Calculated properties

LuHg₂AgSe₂S₂ [Cm] / PET-MAD-S 1.6 (machine-learned potential) / atomic volume: 27.2 A^3/atom
CdAl4P4Te [R3m], -1% uniaxial strain along [11-20] / SevenNet-0 (machine-learned potential) / atomic volume: 22.9 A^3/atom
Pt₂ZrS₂Te₄ [P3m1], +1.5% biaxial strain in the (0001) plane / r2SCAN+rVV10+SOC / atomic volume: 24.4 A^3/atom
MgSbAs [I2₁2₁2₁] / DFT (PBEsol) / atomic volume: 26.3 A^3/atom